Simulation summary

| Crystal | Space group | System | Functional | Remark | Result |
|---|---|---|---|---|---|
| a single Mn adatom on Mo(110), with half a layer of O in threefold hollows (2×1) | - | including any reaction with the surface | PBEsol | the same calculation in r2SCAN+rVV10 missed its lab check; it reacts with the surface, and a lower structure may well be missing | binding energy against the free atom (positive if bound) 2.97 eV |
| bare Ge(100), with buckled dimers (p(2×2)) | - | surface Ge atom (bonded to 3 Ge, and to O of the adsorbate; 0.6 Å below the adsorbate-free surface's top heavy atom) beside intact adsorbed Si(OEt)4, coverage 0.78 per nm² | r2SCAN on r2SCAN+rVV10 geometries | - | Bader charge of Ge (ground state) 0.31 e; Bader charge of Ge (with the core hole, counting its charge) 0.11 e |
| Si–N bond cleavage in the silicon nitride cluster model Si(NH2)F2-NHSiH3 by F⁻ with NH4⁺ in aqueous solution | - | 3 further explicit waters, etchant at 1 mol/L, its parts already together, associative path | ωB97M-V/SMD//B3LYP-D4 | this method missed its lab check; probably overstates the barrier, as another protonated group would leave first; ωB97M-V's Si-N barriers are far below those from measured etch rates | gas-phase electronic part of the Gibbs energy barrier at 25 °C 36.8 kJ/mol; continuum solvation part of the Gibbs energy barrier at 25 °C -3.8 kJ/mol; zero-point part of the Gibbs energy barrier at 25 °C -5.3 kJ/mol; thermal enthalpy part of the Gibbs energy barrier at 25 °C -0.1 kJ/mol; entropic (-TΔS) part of the Gibbs energy barrier at 25 °C 0.7 kJ/mol |
| tetragonal BaO3Ti | P4mm | Bi_Ti, with the pure elements as reservoirs | rev-vdW-DF2 with HSE06 band edges | the perfect host is probably unstable at 0 K; not checked against measurements | formation energy with Fermi level in mid gap 7.64 eV; most stable charge with Fermi level in mid gap 1 e |